We ran PBEsol on the wurtzite InN(112̄0) surface (t_film = 7.1 Å) and found that its ionization energy is 5.44 eV.

When GeBi₂Se₂Te₂ [R3m] is calculated with rev-vdW-DF2, the lattice constant a is 4.223 Å, the lattice constant c is 40.42 Å, the density is 7.211 g/cm³, the mean distance to the nearest neighbour is 2.931 Å and the mean spacing of the layers is 13.47 Å.

We ran r²SCAN on the (010) surface of TiMo2 [Fmmm] (6.9 Å film) and found that its density of states within about 0.2 eV of the Fermi level is 1.289 states/eV per atom.

We ran MACE-MPA-0 (machine-learned potential) on the (110) surface of Nb [Im-3m] (13.9 Å film) and found that its surface energy is 2.05 J/m2. Experimentally, Nb (Im-3m) has a mean surface energy of 2.1 J/m² (high temperature, near melting point).

We ran PBE on the ordered Hf₀.₅Zr₀.₅O₂(0 1 0) surface [Pmmn] (t_film = 3.6 Å) and found that its mean distance to the nearest neighbour is 1.989 Å, its distance between the film's outermost nuclei is 1.907 Å and its shortest distance between two atoms is 1.981 Å.

When ordered Rb₀.₅K₀.₅LaMg₂O₄ [I4/mmm] is calculated with MACE-MPA-0 (machine-learned potential), the bulk modulus is 61 GPa.

We ran PET-OMat-S (machine-learned potential) on S substituting for N (next to 3 Al and 1 Sc) in YScAl4N6 [Cm] (1 in 18) and found that its substitution energy is 1.29 eV.

We ran PBE on a (110) slab of TiAu (thickness ~7 Å, Pt replacing the outermost Au atoms) and found that its net moment is 0.24 μB/atom.

We ran PBEsol on Na₆SO₅ [P3] and found that its mean electron mass is 0.60 m_e.

We ran rev-vdW-DF2 on a two-dimensional structure of SnO [Pmn2₁] (N = 2 layers) and found that its cleavage energy is 0.31 J/m2.

When the CsCrCl₃(1 0 0) surface [C2/m] (t_film = 18.6 Å) is calculated with LDA (remark: not the ground state), the net moment is 0.80 μB/atom.

We ran PBEsol on a (110) film of HfRu (about 9 Å thick, with Zr for the outermost Hf) and found that its density of states within about 0.2 eV of the Fermi level is 0.741 states/eV per atom.